First-principles data

With PET-OMat-S (machine-learned potential), we obtain for Ni$_2$AgCuIn$_2$ (space group P-6m2, No. 187) a lowest optical phonon at the zone centre (negative if imaginary) of -64.58 cm⁻¹.
Calculations on Ba$_2$MnB$_2$O$_6$ (space group C2/m, No. 12) (opposite spins on successive (010) layers) with HSE06 yield a largest spin moment on one atom of 4.598 μB.
With PBEsol, we obtain for Zr$_3$O (space group P6$_3$22, No. 182) (at a pressure of 5 GPa) a calculated band gap of 0.00 eV.
With MACE-MPA-0 (machine-learned potential), we obtain for Sc5Ag4Sn (space group P4/mmm) a shear modulus (Hill average) of 24.29 GPa, a Young's modulus (Hill average) of 64.69 GPa, an elastic constant C11 of 81.22 GPa, an elastic constant C12 of 57.67 GPa, an elastic constant C13 of 54.59 GPa and an elastic constant C33 of 79.97 GPa.